Within r2SCAN, a Ga atom (bonded to 5 O; 3.85 Å from the defect) at an O vacancy (charge 0; the missing O was bonded to 1 In, 1 Ga and 2 Zn; nearest metals Zn at 1.7 Å, In at 1.7 Å, Zn at 1.8 Å, Ga at 2.4 Å and Ga at 3.6 Å) in amorphous 1:4:1 indium-gallium-zinc oxide (remark: such values missed their lab check; a learned potential made the glass) is found to have a ⁷¹Ga QCC (C_Q) of 14.6 MHz and an EFG tensor asymmetry of 0.76. Within HSE06 on r2SCAN geometries, a Ga atom (bonded to 4 O at 1.83 to 1.92 Å) in amorphous 3:2:1 indium-gallium-zinc oxide (quenched, defect-free, sample ID 8) (remark: such values missed their lab check; a learned potential made the glass) is found to have a ⁷¹Ga QCC (C_Q) of 19.7 MHz.